Calculated properties

An In atom (bonded to 6 O at 2.04 to 2.40 Å) in amorphous InGaZnO_x (In/Ga/Zn molar ratio 3/1/1) (non-defective cell, melt-quench realization 3) was studied in r2SCAN with semicore states (remark: such values missed their lab check, which had only other elements; a learned potential made the glass), where its quadrupole coupling C_Q of ¹¹⁵In equals 300 MHz.

An In atom (bonded to 5 O; 3.40 Å from the defect) at an O vacancy holding two H (charge 0; as two H on metals; the missing O was bonded to 2 In, 1 Ga and 1 Zn; nearest metals In at 1.6 Å, Ga at 1.8 Å, Zn at 2.7 Å, In at 3.3 Å and Ga at 3.8 Å) in amorphous In-Ga-Zn oxide (In:Ga:Zn = 1:3:2) was studied in r2SCAN meta-GGA (remark: such values missed their lab check, which had only other elements; a learned potential made the glass; the structure isn't a minimum in HSE06; includes a lasting rearrangement of the glass), where its quadrupole coupling C_Q of ¹¹⁵In equals -215 MHz and its field-gradient asymmetry η equals 0.23.

An In atom (bonded to 5 O; 3.06 Å from the defect) at an O vacancy (charge 0; the missing O was bonded to 1 In, 1 Ga and 1 Zn; nearest metals Zn at 1.7 Å, In at 1.7 Å, Ga at 2.8 Å, In at 3.1 Å and Ga at 3.3 Å) in reduced-density amorphous InGaZnO4 (ρ = 5.24 g cm⁻³) was studied in HSE06 on r2SCAN geometries (remark: such values missed their lab check, which had only other elements; a learned potential made the glass), where its quadrupole coupling C_Q of ¹¹⁵In equals 229 MHz.

Within r2SCAN with semicore states, an In atom (bonded to 5 O at 2.06 to 2.26 Å) in amorphous InGaZnO_x (In/Ga/Zn molar ratio 2/2/1) (non-defective cell, melt-quench realization 3) (remark: such values missed their lab check, which had only other elements; a learned potential made the glass) is found to have a quadrupole coupling C_Q of ¹¹⁵In of 308 MHz.

An In atom (bonded to 6 O; 2.78 Å from the defect) at an O vacancy holding two H (charge +2; as one H on metal and a hydroxyl; the missing O was bonded to 4 In; nearest metals In at 2.1 Å, In at 2.2 Å, In at 2.3 Å, In at 2.7 Å and In at 3.6 Å) in amorphous InGaZnO_x (In/Ga/Zn molar ratio 4/1/1) was studied in r2SCAN meta-GGA (remark: such values missed their lab check, which had only other elements; a learned potential made the glass; includes a lasting rearrangement of the glass), where its quadrupole coupling C_Q of ¹¹⁵In equals 114 MHz and its field-gradient asymmetry η equals 0.31.

An In atom (bonded to 5 O at 2.03 to 2.35 Å) in amorphous In-Zn oxide (In:Zn = 1:3) (defect-free, quenched sample 4) was studied in LAK on r2SCAN geometries (remark: such values missed their lab check, which had only other elements; a learned potential made the glass), where its quadrupole coupling C_Q of ¹¹⁵In equals 283 MHz.

An In atom (bonded to 4 O and 1 H; to 5 O without the defect; 1.92 Å from the defect) at interstitial H (charge -1; as H on metal; nearest metals Ga at 1.5 Å, In at 1.9 Å, In at 3.1 Å, Ga at 3.2 Å and Ga at 3.2 Å) in amorphous indium gallium oxide with an atomic In:Ga ratio of 1:1 was studied in HSE06 on r2SCAN geometries (remark: such values missed their lab check, which had only other elements; a learned potential made the glass; usually not the lowest form at this charge), where its quadrupole coupling C_Q of ¹¹⁵In equals -214 MHz.

An In atom (bonded to 5 O; 3.83 Å from the defect) at an O vacancy holding two H (charge +2; as one H on metal and a hydroxyl; the missing O was bonded to 4 Zn; nearest metals Zn at 2.0 Å, Zn at 2.3 Å, Zn at 2.3 Å, Zn at 2.3 Å and Zn at 3.5 Å) in amorphous InGaZnO_x (In/Ga/Zn molar ratio 1/1/4) was studied in r2SCAN meta-GGA (remark: such values missed their lab check, which had only other elements; a learned potential made the glass), where its quadrupole coupling C_Q of ¹¹⁵In equals 139 MHz and its field-gradient asymmetry η equals 0.53.

Within HSE06 on r2SCAN geometries, an In atom (bonded to 5 O; to 6 O without the defect; 3.78 Å from the defect) at an O vacancy holding one H (charge -1; as H on metal; the missing O was bonded to 3 In; nearest metals In at 2.0 Å, In at 2.0 Å, In at 2.2 Å, In at 3.3 Å and In at 3.8 Å) in amorphous indium zinc oxide with an atomic In:Zn ratio of 2:1 (remark: such values missed their lab check, which had only other elements; a learned potential made the glass; the structure isn't a minimum in HSE06; it may ionize in a larger cell; metals trap two of the electrons, and in HSE06 such forms are almost never as stable as charge +1; includes a lasting rearrangement of the glass) is found to have a quadrupole coupling C_Q of ¹¹⁵In of -331 MHz.

An In atom (bonded to 7 O; to 6 O without the defect; 3.56 Å from the defect) at an O vacancy holding one H (charge -1; as H on metal; the missing O was bonded to 3 In and 1 Ga; nearest metals In at 1.8 Å, In at 2.4 Å, Ga at 2.6 Å, In at 3.5 Å and In at 3.6 Å) in amorphous InGaZnO_x (In/Ga/Zn molar ratio 2/1/1) was studied in HSE06 on r2SCAN geometries (remark: such values missed their lab check, which had only other elements; a learned potential made the glass; it may ionize in a larger cell; metals trap two of the electrons, and in HSE06 such forms are almost never as stable as charge +1; includes a lasting rearrangement of the glass), where its quadrupole coupling C_Q of ¹¹⁵In equals 107 MHz.

An In atom (bonded to 6 O; 3.55 Å from the defect) at an O vacancy (charge +2; the missing O was bonded to 1 In and 2 Ga; nearest metals Ga at 2.1 Å, In at 2.3 Å, Ga at 2.8 Å, In at 3.4 Å and Ga at 3.4 Å) in amorphous indium gallium oxide with an atomic In:Ga ratio of 3:1 was studied in LAK on r2SCAN geometries (remark: such values missed their lab check, which had only other elements; a learned potential made the glass; includes a lasting rearrangement of the glass), where its quadrupole coupling C_Q of ¹¹⁵In equals 193 MHz.

An In atom (bonded to 4 O and 1 H; to 4 O without the defect; 1.86 Å from the defect) at interstitial H (charge -1; as H on metal; nearest metals Zn at 1.6 Å, In at 1.9 Å, Zn at 2.7 Å, Zn at 2.8 Å and Zn at 2.8 Å) in amorphous In-Zn oxide (In:Zn = 1:2) was studied in LAK on r2SCAN geometries (remark: such values missed their lab check, which had only other elements; a learned potential made the glass; the structure isn't a minimum in HSE06; usually not the lowest form at this charge; the sign means little, as η is near 1), where its quadrupole coupling C_Q of ¹¹⁵In equals 303 MHz.

Within r2SCAN meta-GGA, an In atom (bonded to 5 O; to 6 O without the defect; 2.59 Å from the defect) at an O vacancy holding one H (charge +1; as H on metal; the missing O was bonded to 2 In, 1 Ga and 1 Zn; nearest metals Zn at 1.9 Å, In at 2.2 Å, Ga at 2.4 Å, In at 2.6 Å and Zn at 3.1 Å) in amorphous InGaZnO_x (In/Ga/Zn molar ratio 2/1/2) (remark: such values missed their lab check, which had only other elements; a learned potential made the glass) is found to have a quadrupole coupling C_Q of ¹¹⁵In of 196 MHz and a field-gradient asymmetry η of 0.68.

An In atom (with a share of the trapped electrons; neighbours O at 2.19, 2.19, 2.19 and 2.37 Å; nearest metal In at 2.86 Å; 2.92 Å from the defect) at an O vacancy holding one H (charge -1; as H on metal; the missing O was bonded to 1 In and 2 Zn; nearest metals Zn at 1.9 Å, Zn at 2.3 Å, Zn at 2.9 Å, In at 2.9 Å and Zn at 3.3 Å) in amorphous InGaZnO_x (In/Ga/Zn molar ratio 1/1/2) was studied in r2SCAN meta-GGA (remark: such values missed their lab check, which had only other elements; a learned potential made the glass; it may ionize in a larger cell; metals trap two of the electrons, and in HSE06 such forms are almost never as stable as charge +1; includes a lasting rearrangement of the glass), where its quadrupole coupling C_Q of ¹¹⁵In equals 320 MHz and its field-gradient asymmetry η equals 0.34.

An In atom (bonded to 5 O at 2.04 to 2.28 Å) in amorphous In-Zn oxide (In:Zn = 1:1) (defect-free, quenched sample 3) was studied in LAK on r2SCAN geometries (remark: such values missed their lab check, which had only other elements; a learned potential made the glass), where its quadrupole coupling C_Q of ¹¹⁵In equals -381 MHz.

Within r2SCAN meta-GGA, an In atom (bonded to 5 O; 2.56 Å from the defect) at interstitial H (charge -1; as H on metal; nearest metals Zn at 1.7 Å, In at 2.0 Å, In at 2.6 Å, Zn at 3.0 Å and Ga at 3.1 Å) in amorphous InGaZnO_x (In/Ga/Zn molar ratio 1/2/1) (remark: such values missed their lab check, which had only other elements; a learned potential made the glass; usually not the lowest form at this charge) is found to have a quadrupole coupling C_Q of ¹¹⁵In of -302 MHz and a field-gradient asymmetry η of 0.87.

An In atom (bonded to 5 O and 1 H; to 5 O without the defect; 2.07 Å from the defect) at interstitial H (charge -1; as H on metal; nearest metals Zn at 1.6 Å, In at 2.1 Å, Zn at 2.6 Å, Zn at 3.2 Å and Zn at 3.2 Å) in amorphous indium zinc oxide with an atomic In:Zn ratio of 1:5 was studied in HSE06 on r2SCAN geometries (remark: such values missed their lab check, which had only other elements; a learned potential made the glass; usually not the lowest form at this charge), where its quadrupole coupling C_Q of ¹¹⁵In equals -125 MHz.

An In atom (neighbours O at 2.01, 2.08 and 2.08 Å; H at 1.83 Å; nearest metal Ga at 3.17 Å; 1.83 Å from the defect) at an O vacancy holding one H (charge -1; as H on metal; the missing O was bonded to 2 In and 2 Zn; nearest metals In at 2.1 Å, Zn at 2.2 Å, Zn at 2.3 Å, In at 2.4 Å and In at 2.8 Å) in amorphous In-Ga-Zn oxide (In:Ga:Zn = 4:2:3) was studied in r2SCAN meta-GGA (remark: such values missed their lab check, which had only other elements; a learned potential made the glass; it may ionize in a larger cell; metals trap two of the electrons, and in HSE06 such forms are almost never as stable as charge +1; the sign means little, as η is near 1), where its quadrupole coupling C_Q of ¹¹⁵In equals -153 MHz and its field-gradient asymmetry η equals 0.89.

An In atom (bonded to 5 O and 1 H; to 5 O without the defect; 2.26 Å from the defect) at interstitial H (charge -1; as H on metal; nearest metals In at 1.8 Å, In at 2.3 Å, In at 2.5 Å, In at 2.5 Å and In at 3.2 Å) in In2O3 with an amorphous structure was studied in r2SCAN meta-GGA (remark: such values missed their lab check, which had only other elements; a learned potential made the glass; usually not the lowest form at this charge), where its quadrupole coupling C_Q of ¹¹⁵In equals 280 MHz and its field-gradient asymmetry η equals 0.78.

An In atom (bonded to 5 O and 1 H; to 5 O without the defect; 2.17 Å from the defect) at an O vacancy holding two H (charge 0; as two H on metals; the missing O was bonded to 2 In, 1 Ga and 1 Zn; nearest metals In at 1.8 Å, Ga at 2.1 Å, Zn at 2.4 Å, In at 2.4 Å and In at 3.4 Å) in amorphous InGaZnO_x (In/Ga/Zn molar ratio 2/3/1) was studied in LAK on r2SCAN geometries (remark: such values missed their lab check, which had only other elements; a learned potential made the glass; the sign means little, as η is near 1), where its quadrupole coupling C_Q of ¹¹⁵In equals -176 MHz.

Within LAK on r2SCAN geometries, an In atom (with a share of the trapped electrons; neighbours O at 2.18, 2.18, 2.25, 2.38 and 2.52 Å; nearest metal Zn at 3.23 Å; 5.09 Å from the defect) at interstitial H (charge -1; as a hydroxyl; nearest metals Ga at 2.5 Å, In at 2.8 Å, Zn at 2.8 Å, Zn at 3.2 Å and Ga at 3.3 Å) in amorphous InGaZnO_x (In/Ga/Zn molar ratio 3/1/2) (remark: such values missed their lab check, which had only other elements; a learned potential made the glass; it may ionize in a larger cell; metals trap two of the electrons, and in HSE06 such forms are almost never as stable as charge +1; the sign means little, as η is near 1) is found to have a quadrupole coupling C_Q of ¹¹⁵In of -169 MHz and a field-gradient asymmetry η of 0.81.

An In atom (bonded to 5 O; 2.92 Å from the defect) at interstitial H (charge +1; as a hydroxyl; nearest metals Zn at 2.6 Å, In at 2.7 Å, Zn at 2.8 Å, In at 2.9 Å and In at 3.2 Å) in amorphous indium zinc oxide with an atomic In:Zn ratio of 5:1 was studied in r2SCAN meta-GGA (remark: such values missed their lab check, which had only other elements; a learned potential made the glass), where its quadrupole coupling C_Q of ¹¹⁵In equals -137 MHz and its field-gradient asymmetry η equals 0.89.

An In atom (bonded to 5 O at 2.11 to 2.17 Å) in amorphous InGaZnO_x (In/Ga/Zn molar ratio 5/1/3) (non-defective cell, melt-quench realization 1) was studied in r2SCAN meta-GGA (remark: such values missed their lab check, which had only other elements; a learned potential made the glass), where its quadrupole coupling C_Q of ¹¹⁵In equals 139 MHz and its field-gradient asymmetry η equals 0.83.

Within r2SCAN meta-GGA, an In atom (bonded to 5 O; 2.51 Å from the defect) at interstitial H (charge +1; as a hydroxyl; nearest metals Ga at 2.3 Å, In at 2.5 Å, In at 2.5 Å, Ga at 2.7 Å and Ga at 2.9 Å) in amorphous In-Ga oxide (In:Ga = 1:2) (remark: such values missed their lab check, which had only other elements; a learned potential made the glass) is found to have a quadrupole coupling C_Q of ¹¹⁵In of -280 MHz and a field-gradient asymmetry η of 0.15.